antiparallel-stacked CdI2 bilayer (interlayer sliding, AbC AcB → AbC BaC), bottom-up stacking notation, uppercase anions
functional: rev-vdW-DF2
remark: not checked against measurements; sensitive to the choice of valence shells
energy per unit length of a shear soliton (FK model): 0.414 eV/nm
tensile domain-wall energy per unit length in the FK model: 0.713 eV/nm
tensile DW width (FK model): 4.79 nm

parallel bilayer of boron phosphide sliding from Ab Bc to Ab Ca stacking, bottom-up stacking notation, uppercase anions
functional: optB86b-vdW
remark: not checked against measurements
energy per unit length of a shear soliton (FK model): 0.766 eV/nm
tensile domain-wall energy per unit length in the FK model: 1.268 eV/nm
tensile DW width (FK model): 8.08 nm